- hydroxylated monoclinic ZrO2(-111), with 4.5 bridging OH per nm², C atom (bonded to 2 H, C and Ga; C-C 1.52 Å, C-Ga 2.03 Å) of intact adsorbed GaEt3, coverage 0.75 per nm²: PBEsol ΔSCF on r2SCAN+rVV10 geometries (remark: not checked against measurements; a bond of the surface opens) C 1s CLS relative to C bonded to 2 H, C and Ga in gas-phase TEGa -1.18 eV
- α-cristobalite SiO2(101) with 4.9 single silanols per nm², C atom (in C4H9O2Sb; bonded to 2 H, O and C) of the adsorbed product of the step O-Sb(OEt)2* + H → O-Sb(OEt)(OCHMe)* + H2 (earlier: Sb(OEt)3 binds at O-H and loses OEt as EtOH), coverage 0.61 per nm²: PBEsol ΔSCF on r2SCAN+rVV10 geometries (remark: not checked against measurements; the product may have lower forms; less sure, as electrons probably drifted into a level that the hole pulls down) core-level C 1s binding-energy shift (relative to C bonded to 2 H, O and C in gaseous Sb(OEt)3) 0.28 eV
- bare Ta(110) surface, C atom (in CO; bonded to O, and to 3 Ta of the surface) of reacted CO2 (split into CO (on Ta) and O (on Ta)), coverage 0.81 per nm²: RPBE ΔSCF on r2SCAN+rVV10 geometries (remark: not checked against measurements; other products may be lower) work-function-corrected C 1s binding energy shift vs. C with 2 bonded O neighbours in CO<sub>2</sub> vapour (Φ of the adsorbate-free surface added) -8.59 eV
- Ru(0001) slab with an ordered (2×2) overlayer of O adatoms in threefold hcp positions (¼ monolayer), C atom (in C6H14NSi; bonded to 3 H and C; one of 4 alike) of reacted SiH3(NiPr2) (split into C6H14NSi (on O and Ru) and 3 × H (on Ru)), coverage 0.99 per nm²: r2SCAN ΔSCF on r2SCAN+rVV10 geometries (remark: not checked against measurements; other products may be lower; the hole is probably overscreened in this small cell) C 1s CLS (reference: C bonded to 3 H and C in SiH<sub>3</sub>(NiPr<sub>2</sub>) gas, adsorbate-free surface WF added) -0.63 eV
- bare Cu2O(111), C atom (in C8H21N2Si; bonded to 3 H and C; one of 4 alike) of reacted SiH2(NEt2)2 (split into C8H21N2Si (on Cu and O) and H (on Cu)), coverage 0.81 per nm²: HSE06 ΔSCF on r2SCAN+rVV10 geometries (remark: not checked against measurements; another termination may be more stable; the surface is metastable, as it has a lower form; includes a rearrangement of the slab; other products may be lower) C 1s core-level shift (CLS) relative to C bonded to 3 H and C in gas-phase SiH2(NEt2)2 0.42 eV
- hydroxylated monoclinic HfO<sub>2</sub>(-111) surface (2.3 terminal OH/nm², 2.3 bridging OH/nm²), C atom (bonded to 3 H and Zn) of intact adsorbed ZnMe2, coverage 0.76 per nm²: r2SCAN ΔSCF on r2SCAN+rVV10 geometries (remark: not checked against measurements) core-level C 1s binding-energy shift (relative to C bonded to 3 H and Zn in gaseous ZnMe2) -1.13 eV, initial-state part of the C 1s shift (relative to C bonded to 3 H and Zn in gaseous ZnMe2) 0.24 eV, final-state (screening) part of the C 1s shift (relative to C bonded to 3 H and Zn in gaseous ZnMe2) -1.37 eV
- bare Ir(111) surface, C atom (in C9H17N2Zr; bonded to 3 H and N; one of 4 alike) of reacted ZrCp(NMe2)3 (split into C9H17N2Zr (on Ir) and C2H6N (on Ir)), coverage 0.98 per nm²: PBEsol ΔSCF on r2SCAN+rVV10 geometries (remark: not checked against measurements; other products may be lower) C 1s XPS chemical shift vs. C bonded to 3 H and N in gas-phase CpZr[N(CH3)2]3 (adsorbate-free surface work function added) -0.04 eV
- bare Rh(111), C atom (in C8H13Pt; bonded to H, 2 C and Pt; one of 4 alike) of the adsorbed product of the step Pt(MeCp)Me3 → Pt(MeCp)Me2* + Me*, coverage 1.01 per nm²: PBEsol ΔSCF on r2SCAN+rVV10 geometries (remark: not checked against measurements; the product may have lower forms; a charge-transfer final state, so the main line may lie higher) core-level C 1s binding-energy shift (relative to C bonded to H, 2 C and Pt in gaseous Pt(MeCp)Me3, C-C 1.43 Å, C-Pt 2.33 Å, after adding the adsorbate-free surface's work function) -0.60 eV